Calculated properties

Zr3Mn in P4/mmm
functional: PBEsol
remark: doubtful: it includes the strain energy of another functional's geometry
enthalpy of formation: 0.0 eV/atom

hexagonal AgSi3 in P-6m2
functional: PBEsol
enthalpy of formation: 0.4 eV/atom

orthorhombic NbO8Ti2V in Pmmm
functional: LDA
enthalpy of formation: -3.2 eV/atom

Sb2Se2Te in R-3m
functional: SevenNet-0 (machine-learned potential)
remark: doubtful: it includes the strain energy of another functional's geometry
enthalpy of formation: -0.2 eV/atom

tetragonal Ga2N5Sc3 in I4/mmm
functional: PBEsol
remark: doubtful: it includes the strain energy of another functional's geometry
enthalpy of formation: -1.3 eV/atom

monoclinic CdMg2O4Zn in Pm
functional: SevenNet-l3i5 (machine-learned potential)
enthalpy of formation: -1.9 eV/atom

orthorhombic PbSeSnTe in Pmn21
functional: PET-OMat-S (machine-learned potential)
remark: doubtful: it includes the strain energy of another functional's geometry
enthalpy of formation: -0.4 eV/atom

orthorhombic Ga2SSb2SeTe4 in Imm2
functional: LAK
remark: doubtful: it includes the strain energy of another functional's geometry
enthalpy of formation: 0.0 eV/atom